| Compound | Case | Method | Remark | Result |
|---|---|---|---|---|
| Si_1 on Pd(111) | - | RPBE | not checked against measurements; the slab's magnetism may be an artefact | atomic adsorption energy with respect to the isolated atom (negative means binding) -5.468 eV |
| gaseous In(vinyl)2 | name: divinylindium | binary-encounter-Bethe (BEB) theory on G0W0 levels//ωB97X-D3(BJ) | not checked against measurements | electron-impact total ionization cross section (TICS) at 50 eV 14.9 Å²; electron-impact total ionization cross section (TICS) at 70 eV 15.6 Å²; electron-impact total ionization cross section (TICS) at 100 eV 15.0 Å²; electron-impact total ionization cross section (TICS) at 200 eV 11.9 Å²; electron-impact total ionization cross section (TICS) at 500 eV 7.07 Å²; electron-impact total ionization cross section (TICS) at 1000 eV 4.32 Å² |